- cubic ZrNb$_{3}$C$_{4}$ in Pm$\bar{3}$m, cubic: r²SCAN calculated bandgap 0.00 eV
- monoclinic Ir$_{2}$AsO$_{6}$ in C2/m, monoclinic: HSE06 calculated bandgap 0.00 eV